Calculated properties

According to HSE06 (partly with r²SCAN force constants) + T-matrix and Boltzmann transport, Fe at the In position in rhombohedral ZnInGaO₄ (indium gallium zinc oxide) in R3m, No. 160 (ordered model, charge +1, 4 unpaired electrons, no free-carrier scattering, 1e20 defects/cm³) (remark: the same calculation in r2SCAN missed its lab check on dopants that give free carriers; leaves out scattering by the defect's spin or reorientation; the change in the bonds probably reaches beyond the atoms calculated; the real, disordered material conducts heat much less well) has an average inverse relaxation time for phonon-defect scattering at 0.5 THz (mass term only) of 0.0039 ns⁻¹, an average inverse relaxation time for phonon-defect scattering at 1 THz (mass term only) of 0.060 ns⁻¹, an average inverse relaxation time for phonon-defect scattering at 1.5 THz (mass term only) of 0.32 ns⁻¹, an average inverse relaxation time for phonon-defect scattering at 2 THz (mass term only) of 0.75 ns⁻¹, an average inverse relaxation time for phonon-defect scattering at 3 THz (mass term only) of 11 ns⁻¹ and an average inverse relaxation time for phonon-defect scattering at 4 THz (mass term only) of 13 ns⁻¹.

According to DFT-LDA, a bilayer of GaSe-type Ga2SeTe (Te-Ga-Ga-Se from the bottom) on ZrSe2 in AbC AccA stacking (sites lettered from the bottom, anions in capitals, strained to a common lattice) (remark: not checked against measurements; rough, as the gap is nearly or fully closed) has a valence band edge Ev relative to the vacuum above the top surface of -5.183 eV and a conduction band minimum relative to the top vacuum level of -5.240 eV.

At the HSE06 on r²SCAN+rVV10 geometries level, polar orthorhombic (Pca21) ZrO₂ with Si on 3.12% of the cation sites and Sn on 3.12% of the cation sites (stress-free, one quasi-random Zr30SiSnO64 cell, uniform polarization reversal with oxygen crossing the cation planes, through Pbcm) shows a computed band gap (at the transition state) of 5.21 eV.

At the LAK on r²SCAN geometries level, an H atom (neighbours Ga at 1.56 Å (which has 3 O), In at 2.05 Å (5 O); nearest O at 2.37 and 2.46 Å) at an O vacancy holding one H (charge +1; as H on metal; the missing O was bonded to 2 In and 2 Ga; nearest metals Ga at 1.6 Å, In at 2.2 Å, In at 2.3 Å, Ga at 2.6 Å and Ga at 3.6 Å) in amorphous In-Ga oxide (In:Ga = 1:1) (remark: such values missed their lab check, which had only other elements; a learned potential made the glass) shows a ²H NMR quadrupolar coupling parameter C_Q of 0.101 MHz and a quadrupole asymmetry parameter η of 0.12.

At the HSE level, interstitial O in amorphous In-Ga-Zn oxide (In:Ga:Zn = 2:1:1) (at a site where it rests at charge 0 as a peroxide ion, with O bonded to Ga at 2.05 Å, In at 2.49 Å, In at 2.60 Å, and O bonded to In at 2.15 Å, In at 2.21 Å, Fermi level at the conduction band minimum, against ½O2) (remark: a learned potential made the glass; not checked against measurements, and a related check on crystals missed; a single hole may be bound too weakly; one site in one model; a lower form of another sort isn't counted) shows a defect formation energy, q = -1 of 0.78 eV.

At the r²SCAN level, vacancy-assisted Cd migration in orthorhombic NiSi (nickel monosilicide) in Pnma, No. 62 (on Si's site, paired with a vacancy of Si, axes b < a < c) (remark: not checked against measurements) shows a binding energy of the solute–vacancy pair (positive values mean binding) of 0.05 eV.

According to r²SCAN+rVV10, the etch step (*C)Si(OH)3 + H2O(g) + H2O(g) → *CH + H2O(g) + Si(OH)4(g) (H2O breaking the last Si-C back bond, with a second H2O as the proton's relay; once the site has reacted with 2 H2O) on H-terminated 4H-SiC(0001) (one H per surface Si atom) (0.98 nm² cell) (remark: on the hexagonally stacked one of this polytype's two terraces; other bonds change too) has a ΔE_ZPE, adsorbed reactant to TS of -0.15 eV and a ΔE_ZPE of the transition state vs. separated reactants of 0.04 eV.

According to rev-vdW-DF2, the reaction CH3N(C)CH2CN(CH)CH3* → CH3N(C)CH2CNCH3* + CH* on Co(0001) has a r(N···C) of the scissile bond in the transition structure of 1.84 Å, a ν_imag of the transition state (magnitude, slab frozen) of 469 1/cm, a q_ads(TS), net Bader charge of -1.11 e and a ZPE correction to the forward barrier of -0.06 eV.

At the HSE06 on r²SCAN geometries level, a Zn atom (bonded to 4 O; 1.97 Å from the defect) at an O vacancy (charge +2; the missing O was bonded to 1 Ga and 2 Zn; nearest metals Zn at 2.0 Å, Ga at 2.0 Å, Zn at 2.2 Å, Ga at 3.2 Å and Zn at 3.2 Å) in amorphous gallium-zinc oxide (1:2 Ga:Zn) (remark: such values missed their lab check; a learned potential made the glass; includes a lasting rearrangement of the glass) shows an electric quadrupole interaction constant C_Q(⁶⁷Zn) of -20.9 MHz.

According to HSE, a Si dangling bond (backed by three O) with added O near the interface of SiO2 on Si0.75Ge0.25(001) strained to Si (3.6 Å into the amorphous SiO2 from interface 2) (remark: one site in one model; the site was built around H, so may be tight; a lower structure may be missing; the passivant also bonds to other atoms; not checked against measurements) has an energy required to remove the O atom to a free neutral atom at fixed defect charge -1 of 7.09 eV, a binding energy relative to an isolated O atom (positive if bound) with the Fermi level at the valence band maximum of Si₀.₇₅Ge₀.₂₅ of 5.49 eV, an energy gain on capture of a neutral O atom from vacuum (Fermi level at the centre of the Si₀.₇₅Ge₀.₂₅ gap, positive if exothermic) of 5.95 eV and an oxygen binding energy referenced to the isolated atom in the n-type limit (Fermi energy at the CBM of Si₀.₇₅Ge₀.₂₅, positive if favorable) of 6.41 eV.

At the r²SCAN ΔSCF on r²SCAN+rVV10 geometries level, a Cl atom (in Cl4Mo; bonded to Mo, and to Ag of the surface; one of 3 alike) of the adsorbed product of the step MoCl5 → MoCl4* + Cl* on Ag(111) (clean surface) (coverage 0.87 per nm²) (remark: its lab check passed, but had no case like this; may be in another magnetic state; the product may have lower forms; may include a change of magnetic state) shows a Cl 2p3/2 binding energy (referenced to the Fermi level, calibrated to one measured line) of 196.45 eV.

At the PBEsol ΔSCF on r²SCAN+rVV10 geometries level, a Hf atom (in C13H17HfO; bonded to O and 10 C, and to O of the surface) of reacted Hf(MeCp)2Me(OMe) (split into C13H17HfO (on O) and CH3 (on Cu)) on clean Cu₂O(111) (coverage 0.81 per nm²) (remark: its lab check passed, but had no case like this; another termination may be more stable; the surface is metastable, as it has a lower form; includes a rearrangement of the slab; its calibration, in a metal, may not carry over; other products may be lower; less sure, as electrons probably drifted into a level that the hole pulls down; less sure for a transition metal in a compound) shows a binding energy Eb of the hafnium 4f7/2 level with respect to the vacuum level of the surface without adsorbates (calibrated to one measured line) of 21.21 eV.

According to optB88-vdW//rev-vdW-DF2, an adlayer of dmap on Al/Cu-terminated θ-CuAl2(101) (1.88 nm² cell, dmap: 1-dimethylamino-2-propoxide) (remark: not checked against measurements; the surface itself rearranges; a forced packing, past saturation) has an adlayer formation energy per adsorbate at 4.8 nm⁻², from CH₄(g), H₂O(g), NH₃(g) and H₂(g) of 3.29 eV.

At the r²SCAN level, a La interstitial defect in fluorite calcium fluoride (in the lowest form on its migration path) (remark: not checked against measurements) shows a lowest of the three principal elastic dipole components, charge +3, Fermi level pinned to the VBM (positive = lattice dilation) of 22.1 eV, a middle eigenvalue of the elastic dipole tensor, charge state +3, EF at the valence band maximum (positive for lattice expansion) of 22.1 eV and a maximum principal elastic dipole, charge +3, EF − E_VBM = 0 (positive for expansion) of 24.0 eV.

According to HSE06 ΔSCF on r²SCAN+rVV10 geometries, an N atom (in C6H18N3O3Zr; bonded to 2 C and Zr; one of 3 alike) of the adsorbed product of the step O-Zr(NMe2)3* + O3 → O-Zr(NMe2)2(NMeCH2-OOOH)* (earlier: Zr(NMe2)4 binds at O-H and loses NMe2 as HNMe2) on hydroxylated α-cristobalite SiO₂(101) (single silanols, 4.9 OH/nm²) (coverage 0.61 per nm²) (remark: not checked against measurements; the product may have lower forms) has a N 1s core-level shift relative to N bonded to 2 C and Zr in gas-phase Zr(NMe2)4 of 0.51 eV.

According to ωB97M-V/SMD//B3LYP-D4 with no outer waters, the aqueous conversion of [Sn(C3H4N2)2(H2O)3]²⁺ (roughly square pyramidal, singlet, ligand bound by 2 ring N, protonated at ring N ×2) to [Sn(C3H4N2)2(H2O)]²⁺ (trigonal pyramidal, singlet, ligand bound by 2 ring N, protonated at ring N ×2) (balanced by liquid water; ligand, in any protonation state: pyrazole) (remark: not checked against measurements) has a Gibbs energy change under standard-state conditions at 25 °C of 1.3 kJ/mol.